DFT results

PBEsol gives Ba₂LaO₆Ta [#14] (+6.75% [001]/[010] shear strain) a theoretical band gap of 3.47 eV.

GW (G₀W₀@LDA) predicts that O₄ScTa [#65] (+2% [010] uniaxial strain) has a theoretical band gap of 4.31 eV.